DFT results

rev-vdW-DF2//r2SCAN+rVV10 run on clean (0001) surface of ruthenium, reaction Ru(tmm)(CO)3 → C7H5O3Ru* + H* (by C-H scission; Ru(tmm)(CO)3 = tricarbonyl(trimethylenemethane)ruthenium) at a full inhibitor layer of butyl(dimethylamino)dimethylsilane (bound by SiMe2(nBu)(NMe2) → SiC8H20N* + ½ H2; 1.9 per nm²), 1.57 nm² cell (remark: not checked against measurements; a higher saddle may lie on the way; the inhibitors move aside, over an unknown barrier; the top may be a constrained point on the way into the layer) finished: ETS − E(separated reactants) = 0.08 eV, increase in TS energy caused by the inhibitor, relative to the uninhibited surface, each at its best site = 3.12 eV
optB88-vdW//r2SCAN+rVV10 run on clean (110) surface of tungsten, reaction WF6 → WF5* + F* at a full inhibitor layer of butanethiol (bound by BuSH → C4H9S* + ½ H2; 6.1 per nm²), 1.48 nm² cell (remark: not checked against measurements; its electronic state is in doubt; the inhibitors move aside, over an unknown barrier; the top may be a constrained point on the way into the layer) finished: ETS − E(separated reactants) = 2.25 eV, increase in TS energy caused by the inhibitor, relative to the uninhibited surface, each at its best site = 3.90 eV
ωB97M-V//r2SCAN+rVV10 run on amorphous HfO2 with 6.7 OH per nm², reaction O-H* + HfCl4 → O-HfCl3* + HCl at a full inhibitor layer of pinacolborane (bound by HBpin + H* → BC6H12O2* + H2; 3.3 per nm²), 1.19 nm² cell (remark: not checked against measurements; from a constrained structure, not a true saddle; one patch of a glass that a learned potential made; the true top may be higher) finished: ETS − E(separated reactants) = 1.20 eV, barrier height measured from the adsorbed state = 1.70 eV, increase in TS energy caused by the inhibitor, relative to the uninhibited surface, each at its best site = 2.81 eV
optB88-vdW//r2SCAN+rVV10 run on bare TiN(100), reaction Mn(EtCp)2 → Mn(EtCp)* + EtCp* (Mn(EtCp)2 = bis(ethylcyclopentadienyl)manganese), 1.16 nm² cell (remark: r2SCAN+rVV10 missed its lab check on barriers; a higher saddle may lie on the way; a lower path may exist; a structure isn't fully relaxed; crowded by its periodic images; the gas's spin state is unsure) finished: ETS − E(separated reactants) = -2.11 eV